| formula | space group | theory | result |
|---|---|---|---|
| C15H11F2NO | P-1 | r²SCAN+rVV10 | m*_DOS (electrons) 5.2 mₑ; effective density of states at the conduction band edge at 300 K 3e+20 per cm³; splitting between the lowest and second-lowest conduction bands 0.16 eV; hole effective mass 13 mₑ; density-of-states mass m_d* for holes 10 mₑ; effective density of states at the valence band edge at 300 K 8.5e+20 per cm³ |
| Ag1 C2 O6 Sr1 | C2/c, No. 15 | r2SCAN | m*_DOS (electrons) 3.6 mₑ; effective density of states at the conduction band edge at 300 K 1.7e+20 per cm³; separation between the lowest conduction band and the next one of the same spin 3.82 eV; hole effective mass 2.9 mₑ; density-of-states mass m_d* for holes 4.7 mₑ; effective density of states at the valence band edge at 300 K 2.6e+20 per cm³ |
| Cl8 Ga2 In1 Na1 | P-3, No. 147 | r²SCAN+rVV10 | m*_DOS (electrons) 1.4 mₑ; effective density of states at the conduction band edge at 300 K 4.3e+19 per cm³; splitting between the lowest and second-lowest conduction bands 0.28 eV; hole effective mass 5.3 mₑ; density-of-states mass m_d* for holes 15 mₑ; effective density of states at the valence band edge at 300 K 1.5e+21 per cm³ |
| C5H8ClNO3 | P212121, No. 19 | r²SCAN+rVV10 | m*_DOS (electrons) 7.2 mₑ; effective density of states at the conduction band edge at 300 K 4.8e+20 per cm³; splitting between the lowest and second-lowest conduction bands 0.00 eV; hole effective mass 5.2 mₑ; density-of-states mass m_d* for holes 4.2 mₑ; effective density of states at the valence band edge at 300 K 2.2e+20 per cm³ |
| As1 H1 Sr1 Zn1 | P4/nmm, No. 129 | r2SCAN | m*_DOS (electrons) 0.29 mₑ; effective density of states at the conduction band edge at 300 K 3.9e+18 per cm³; splitting between the lowest and second-lowest conduction bands 0.93 eV; hole effective mass 0.81 mₑ; density-of-states mass m_d* for holes 3.7 mₑ; effective density of states at the valence band edge at 300 K 1.8e+20 per cm³ |
| C2H10AlB5N2O10 | Pc, No. 7 | r²SCAN+rVV10 | m*_DOS (electrons) 1.2 mₑ; effective density of states at the conduction band edge at 300 K 3.4e+19 per cm³; splitting between the lowest and second-lowest conduction bands 0.57 eV; density-of-states mass m_d* for holes 27 mₑ; effective density of states at the valence band edge at 300 K 3.5e+21 per cm³; valence-band separation E_v1 − E_v2 0.00 eV |
| Co1 F11 Na1 Zr2 | C2/m, No. 12 | r²SCAN+U | m*_DOS (electrons) 12 mₑ; effective density of states at the conduction band edge at 300 K 1.1e+21 per cm³; separation between the lowest conduction band and the next one of the same spin 0.56 eV; density-of-states mass m_d* for holes 32 mₑ; effective density of states at the valence band edge at 300 K 4.6e+21 per cm³; E(VB) − E(VB−1) in the spin channel of the valence-band maximum 0.00 eV |
| Ag1 Al2 Au1 Te4 | I-42m, No. 121 | r²SCAN+rVV10 | m*_DOS (electrons) 0.12 mₑ; effective density of states at the conduction band edge at 300 K 1.1e+18 per cm³; splitting between the lowest and second-lowest conduction bands 0.96 eV; hole effective mass 0.50 mₑ; density-of-states mass m_d* for holes 1.1 mₑ; effective density of states at the valence band edge at 300 K 2.9e+19 per cm³ |
| Mn3 O7 Zn1 | R-3, No. 148 | r²SCAN+U | m*_DOS (electrons) 3.2 mₑ; effective density of states at the conduction band edge at 300 K 1.4e+20 per cm³; separation between the lowest conduction band and the next one of the same spin 0.07 eV; separation between the spin-up and spin-down conduction band minima 0.64 eV; hole effective mass 8.8 mₑ; density-of-states mass m_d* for holes 8.1 mₑ |
| CsBr2 | I4/mmm | r²SCAN+rVV10 | m*_DOS (electrons) 2.5 mₑ; effective density of states at the conduction band edge at 300 K 1e+20 per cm³; splitting between the lowest and second-lowest conduction bands 2.39 eV; hole effective mass 1.0 mₑ; density-of-states mass m_d* for holes 4.6 mₑ; effective density of states at the valence band edge at 300 K 2.5e+20 per cm³ |
| zinc hexafluorotitanate | R-3, No. 148 | r2SCAN | m*_DOS (electrons) 30 mₑ; effective density of states at the conduction band edge at 300 K 4.1e+21 per cm³; splitting between the lowest and second-lowest conduction bands 0.01 eV; hole effective mass 3.1 mₑ; density-of-states mass m_d* for holes 9.7 mₑ; effective density of states at the valence band edge at 300 K 7.6e+20 per cm³ |
| Ho1 Se4 Tb1 Tl2 | P2/m, No. 10 | r²SCAN+rVV10 | m*_DOS (electrons) 2.9 mₑ; effective density of states at the conduction band edge at 300 K 1.3e+20 per cm³; splitting between the lowest and second-lowest conduction bands 0.01 eV; hole effective mass 0.28 mₑ; density-of-states mass m_d* for holes 0.30 mₑ; effective density of states at the valence band edge at 300 K 4.2e+18 per cm³ |
| Yb(IO3)3·2H2O | P-1, No. 2 | r²SCAN+rVV10 | m*_DOS (electrons) 20 mₑ; effective density of states at the conduction band edge at 300 K 2.3e+21 per cm³; separation between the lowest conduction band and the next one of the same spin 0.01 eV; separation between the spin-up and spin-down conduction band minima 3.05 eV; hole effective mass 11 mₑ; hole effective mass parallel to the layers 10 mₑ |
| C2H3N5O2 | P212121, No. 19 | r²SCAN+rVV10 | m*_DOS (electrons) 13 mₑ; effective density of states at the conduction band edge at 300 K 1.2e+21 per cm³; splitting between the lowest and second-lowest conduction bands 0.00 eV; hole effective mass 10 mₑ; density-of-states mass m_d* for holes 11 mₑ; effective density of states at the valence band edge at 300 K 9.7e+20 per cm³ |
| Ag1 C2 Li1 | P-6m2, No. 187 | r2SCAN | m*_DOS (electrons) 0.80 mₑ; effective density of states at the conduction band edge at 300 K 1.8e+19 per cm³; splitting between the lowest and second-lowest conduction bands 3.20 eV; hole effective mass 1.3 mₑ; density-of-states mass m_d* for holes 2.1 mₑ; effective density of states at the valence band edge at 300 K 7.9e+19 per cm³ |
| CrPaSiO6 | P-31c | r²SCAN+U | m*_DOS (electrons) 7.3 mₑ; effective density of states at the conduction band edge at 300 K 4.9e+20 per cm³; separation between the lowest conduction band and the next one of the same spin 0.03 eV; hole effective mass 3.7 mₑ; density-of-states mass m_d* for holes 5.8 mₑ; effective density of states at the valence band edge at 300 K 3.5e+20 per cm³ |